Relaxed structures from a DFT study of Ni(dmap)2 adsorbed on Al/Ni-terminated NiAl(110) precovered with 4.9 C2H5 per nm²

They can include metastable forms and reference structures, such as a clean host or a free molecule. Learned potentials proposed many of the starting structures, and made any amorphous part.

A slab (Al56C26H64N2Ni57O2, net moment 0.9 μB), relaxed in rev-vdW-DF2 with the first 56 atoms held:
207
Lattice="14.112 0 0 -4.704 11.6418 0 0 0 27.5" pbc="T T F"
Ni 0 0 6
Ni 7.056 0 6
Al 4.704 0.832 6
Al 11.76 0.832 6
Ni 2.352 1.663 6
Ni 9.408 1.663 6
Al 0 2.495 6
Al 7.056 2.495 6
Ni 4.704 3.326 6
Ni 11.76 3.326 6
Al 2.352 4.158 6
Al 9.408 4.158 6
Ni 0 4.989 6
Ni 7.056 4.989 6
Al -2.352 5.821 6
Al 4.704 5.821 6
Ni 2.352 6.652 6
Ni 9.408 6.652 6
Al 0 7.484 6
Al 7.056 7.484 6
Ni -2.352 8.316 6
Ni 4.704 8.316 6
Al 2.352 9.147 6
Al 9.408 9.147 6
Ni 0 9.979 6
Ni 7.056 9.979 6
Al -2.352 10.81 6
Al 4.704 10.81 6
Ni 3.528 0 8.037
Ni 10.584 0 8.037
Al 1.176 0.832 8.037
Al 8.232 0.832 8.037
Ni 5.88 1.663 8.037
Ni 12.936 1.663 8.037
Al 3.528 2.495 8.037
Al 10.584 2.495 8.037
Ni 1.176 3.326 8.037
Ni 8.232 3.326 8.037
Al -1.176 4.158 8.037
Al 5.88 4.158 8.037
Ni 3.528 4.989 8.037
Ni 10.584 4.989 8.037
Al 1.176 5.821 8.037
Al 8.232 5.821 8.037
Ni -1.176 6.652 8.037
Ni 5.88 6.652 8.037
Al 3.528 7.484 8.037
Al 10.584 7.484 8.037
Ni 1.176 8.316 8.037
Ni 8.232 8.316 8.037
Al -1.176 9.147 8.037
Al 5.88 9.147 8.037
Ni -3.528 9.979 8.037
Ni 3.528 9.979 8.037
Al 1.176 10.81 8.037
Al 8.232 10.81 8.037
Ni 14.08 0.006 10.02
Al 4.694 0.769 10.017
Al 11.753 0.814 9.996
Ni 2.347 1.642 10.012
Ni 9.392 1.655 10.047
Al -2.302 5.801 10.031
Al 4.728 5.796 10.011
Al 0.061 7.469 10.036
Ni -2.294 8.33 9.999
Ni 4.757 8.333 10.037
Al 9.422 9.123 10.035
Al -2.342 10.784 10.031
Ni 2.326 11.613 10.01
Al 0.015 2.482 10.134
Al 7.075 2.478 10.084
Ni 4.744 3.313 10.094
Ni 11.827 3.337 10.101
Al 2.373 4.122 10.081
Al 9.405 4.132 10.074
Ni 2.374 6.596 10.065
Ni 9.427 6.604 10.077
Al 7.106 7.47 10.052
Al 2.337 9.115 10.057
Ni 7.023 9.94 10.133
Al 4.697 10.792 10.066
Ni 7.072 4.95 10.182
Ni 0.017 9.934 10.21
Ni 0.051 4.947 10.254
Ni 5.824 1.531 11.903
Ni 10.649 4.953 11.941
Ni -1.139 6.746 11.877
Ni 5.875 6.652 11.872
Ni 3.454 9.957 11.947
Ni 5.917 11.621 11.942
Ni 12.806 1.496 12.026
Al 10.575 2.489 12.016
Ni 3.623 4.974 11.964
Al 3.581 7.507 12.022
Al 10.668 7.515 12.01
Ni 8.313 8.276 12.004
Ni -3.477 9.971 11.961
Ni -1.169 11.556 11.969
Al 8.204 0.747 12.086
Al 1.173 0.762 12.057
Al 3.532 2.363 12.063
Ni 1.302 3.267 12.134
Ni 1.158 8.324 12.056
Al 8.32 10.706 12.075
Ni 8.261 3.205 12.18
Al 8.329 5.747 12.211
Al 1.306 5.821 12.231
Al -1.073 4.047 12.327
Al 5.916 4.084 12.264
Al 5.864 9.148 12.457
Al -1.248 9.159 12.643
Al 1.166 10.8 12.664
C 11.612 1.355 13.738
H 3.786 4.64 13.822
H 11.085 5.085 13.78
H 8.108 7.966 13.827
H 10.908 0.484 13.858
C 8.037 6.84 13.938
H 0.841 8.086 13.926
H 10.957 2.207 14.039
C 1.837 2.571 14.02
C 4.858 4.346 14.047
C -1.929 4.894 14.016
H -1.511 5.923 13.963
C 1.22 7.026 13.957
H 1.196 1.692 14.204
H 2.846 2.13 14.202
C 7.896 3.222 14.185
H 6.98 2.637 14.324
H 6.992 6.713 14.254
H 4.752 3.29 14.361
H 7.619 4.255 14.426
H 0.35 6.516 14.401
O -1.139 9.12 14.511
C 5.735 9.35 14.51
O 1.036 10.839 14.527
H 3.191 7.704 14.595
H 5.077 10.233 14.559
H 7.525 0.242 14.717
H 13.208 0.298 14.744
H 10.026 6.707 14.82
H -2.301 7.439 14.834
C 12.642 1.226 14.867
H -0.755 2.057 14.871
H 0.734 4.256 14.893
C 2.392 7.024 14.936
H 5.123 8.509 14.879
H 7.817 9.979 14.91
H 5.249 6.265 15.031
H -3.653 9.389 15.007
H 9.19 1.708 15.127
C 1.567 3.587 15.134
H 2.842 6.037 15.059
C 8.984 6.481 15.087
H -3.545 11.536 15.063
C 8.917 2.772 15.223
H 9.841 3.362 15.17
H 5.741 1.642 15.326
H 2.447 4.215 15.316
C 5.269 5.189 15.259
H 8.949 5.412 15.34
C -1.884 8.289 15.402
C 6.943 9.551 15.433
C 2.039 11.423 15.359
C 12.195 4.467 15.493
H 6.279 4.938 15.615
H 3.314 9.709 15.559
Ni -0.68 10.739 15.582
H 11.813 3.453 15.651
H 12.146 1.191 15.858
H -0.904 4.495 15.917
H 2.083 7.378 15.937
H 7.279 8.6 15.87
C -3.049 9.129 15.892
H 8.744 7.044 16.008
C 6.079 0.934 16.096
H 3.702 2.129 16.091
H 1.325 3.086 16.093
H 4.581 5.03 16.11
H 11.57 5.144 16.102
H -0.27 7.026 16.147
H 8.517 2.913 16.249
C 2.712 10.353 16.207
C -3.508 11.465 16.157
H 6.71 10.229 16.275
C -1.001 7.748 16.527
N -2.558 10.398 16.513
H -4.518 11.231 16.545
H 1.522 0.785 16.572
H 10.417 8.583 16.603
H 1.965 9.714 16.7
H 6.787 1.46 16.767
N 4.863 0.534 16.854
H -0.438 8.575 16.993
H 3.378 10.797 16.966
C 4.052 1.753 17.059
H -1.614 7.246 17.293
H 4.651 2.542 17.557
H 3.186 1.526 17.693
C -2.563 10.266 17.984
H 1.092 10.728 18.111
C 5.249 0.028 18.193
H -1.829 9.525 18.316
H -3.567 9.958 18.336
H -2.331 11.236 18.44
H 5.892 0.771 18.706
H -0.349 11.508 18.802
